Computed values

bare W(110) vs. amorphous Si3N4, NH2 and NH densities 4.3 and 4.3 nm⁻², initial uptake of MoOF4 with no inhibitor, precursor partial pressure 10 Pa / transition-state theory on rev-vdW-DF2//r²SCAN+rVV10 (no better than guessing on published processes) (remark: this method missed its lab check on sticking probabilities; first steps on ideal surfaces, not a film's selectivity; one patch of a glass that a learned potential made; the slab has a lower form; this approach missed its lab check on selectivity; uptake on W(110) may be too high) / log10[uptake rate on W(110) / uptake rate on Si3N4] at 250 °C 0.0 / log10[uptake rate on W(110) / uptake rate on Si3N4] at 400 °C 0.1 / log10[uptake rate on W(110) / uptake rate on Si3N4] at 550 °C 0.2